Simulation summary

Ru2Ta3O10 (P21/c) by r2SCAN → volume 11.4 Å³/atom
BAsSe3 (P2_1/c, No. 14) by r2SCAN+rVV10 → K_0 12 GPa